compound & case & method & remark & result \\
\hline
Al0.83Sc0.17N with 4.17% cation-site La doping in the layered-hexagonal (h-BN-type) phase, layers held planar & stress-free, Al38Sc8La2N48 SQS supercell, one configuration & r²SCAN+rVV10 & - & average AIM (Bader) charge of Al 2.51 e; average AIM (Bader) charge of La 1.77 e; average AIM (Bader) charge of Sc 1.89 e; average AIM (Bader) charge of N -2.37 e \\
gas-phase ion-pair formation e⁻ + Cu(acac)(OH2) → Cu(OH2)⁺ + acac⁻ + e⁻ & acac: acetylacetonato & B2GP-PLYP-D3(BJ)//ωB97X-D3(BJ) & not checked against measurements & thermochemical threshold at 0 K 7.45 eV \\